[optPBE-vdW] Co4PdPt4Ni4 (space group I4/m) (remark: doubtful: it includes the strain energy of another functional's geometry): alloy formation enthalpy from the I4/m parent compounds Co₄Pt₅Ni₄ and Co₄Pd₅Ni₄ = -14.64 meV per atom